First-principles data

r2SCAN+rVV10 predicts that RbCu2VS4 in Ama2 has a net magnetization of 0.00 μ_B/atom.

HSE06 predicts that Ca2NCl in R-3m has a net magnetization of 0.00 μ_B/atom.

r2SCAN+rVV10 gives AcOI2 in C2/m a net magnetization of 0.00 μ_B/atom.

r2SCAN+rVV10 gives BiCuSe2 in Pnma a net magnetization of 0.00 μ_B/atom.